Computed values

Within r²SCAN+rVV10, HNMe2 adsorbed on GaN(10-10), with one F on each top Ga and one H on each top N (molecular adsorption, coverage 1.01 nm⁻²) is found to have a surface distortion energy of 0.30 eV, a deformation energy of the adsorbate of 0.02 eV, an E_int between the deformed adsorbate and surface of -1.28 eV and an E_c^nl contribution to E_ads of -0.27 eV.